Calculated properties

When GeO [Cmc21] is calculated with rev-vdW-DF2, the crystallographic density Dx is 4.887 g/cm^3, the mean nearest-neighbour distance is 1.955 Å, the a-axis length is 4.495 Å, the cell parameter along the b axis is 4.782 Å, the cell parameter along the c axis is 11.21 Å and the average Ge-site bond length (4 nearest neighbors) is 2.165 Å.
When monoclinic AgAlMo₂O₈ [P2] (-1.5% biaxial strain in the (001) plane) is calculated with MACE-MPA-0 (machine-learned potential), the strain energy is 2.788 meV/atom and the avg. in-plane stress (+ = tension) is -2.626 GPa.